DFT results

Calculations on Bi replacing Si (Bi<sub>Si</sub>) in orthorhombic Ba<sub>2</sub>SiO<sub>4</sub> (substituted fraction x = 1/4) with optB88-vdW yield a M<sub>tot</sub> per cell of 0.999 μ_B and a maximum local spin moment of 0.264 μ_B. With r2SCAN+D3(BJ)-ATM, we obtain for Ge replacing O (Ge<sub>O</sub>) in rutile (TiO<sub>2</sub>) (substituted fraction x = 1/32) a M<sub>tot</sub> per cell of 4 μ_B and a maximum local spin moment of 0.378 μ_B. Calculations on Nb substituting for Pu in SrPuO4 in R-3m (1 in 4) with DFT (PBEsol) yield a M<sub>tot</sub> per cell of 5 μ_B and a maximum local spin moment of 2.273 μ_B. With DD-RSH-CAM, we obtain for Ga replacing Zn (Ga<sub>Zn</sub>) in stannite-type Cu<sub>2</sub>ZnSiS<sub>4</sub> (substituted fraction x = 1/4) (remark: doubtful) a M<sub>tot</sub> per cell of 0.500 μ_B and a maximum local spin moment of 0.158 μ_B.